C14H14Br2N6O [No. 2] by r2SCAN+rVV10 -> shortest H–O distance 0.98 angstrom, shortest H–N distance 1.03 angstrom, shortest C–H distance 1.08 angstrom, shortest C–N distance 1.32 angstrom, shortest C–C bond length 1.38 angstrom, shortest C–Br distance 1.89 angstrom
BaPtGa [No. 198] by r2SCAN -> shortest Pt–Ga distance 2.48 angstrom, shortest Ba–Pt distance 3.11 angstrom
SrAgInSn2 [No. 119] by r2SCAN -> shortest Sn–Sn bond length 2.82 angstrom, shortest Ag–Sn distance 2.89 angstrom, shortest In–Sn distance 2.89 angstrom, shortest Sr–Sn distance 3.70 angstrom
Y3Mg2Cu7 [R-3m] by r2SCAN -> shortest Cu–Cu bond length 2.54 angstrom, shortest Mg–Cu distance 2.64 angstrom, shortest Y–Cu distance 2.98 angstrom, shortest Y–Mg distance 3.07 angstrom
NaCu3ZrTe4 [No. 215] by r2SCAN+rVV10 -> shortest Zr–Te distance 2.67 angstrom, shortest Cu–Te distance 2.72 angstrom, shortest Na–Te distance 2.80 angstrom
KNa2CeCl8 [No. 10] by r2SCAN+rVV10 -> shortest Ce–Cl distance 2.62 angstrom, shortest Cl–Cl bond length 2.71 angstrom, shortest Na–Cl distance 2.75 angstrom, shortest K–Cl distance 3.12 angstrom
C18H8Cl2CuI2N2O2 [No. 14] by r2SCAN+rVV10 -> shortest H–C distance 1.08 angstrom, shortest C–O distance 1.30 angstrom, shortest N–C distance 1.32 angstrom, shortest C–C bond length 1.37 angstrom, shortest C–Cl distance 1.74 angstrom, shortest Cu–O distance 1.92 angstrom
Cu2Mn3V(PO4)6 [No. 1] by r2SCAN+U -> shortest P–O distance 1.49 angstrom, shortest Mn–O distance 1.83 angstrom, shortest V–O distance 1.84 angstrom, shortest Cu–O distance 1.94 angstrom